Simulation summary

Q: What does PW91 give for the (11-20) intermetallic FeMo2 surface [P-3m1] (10.9 Å film)?
A: The net magnetic moment is 0.83 μB per atom.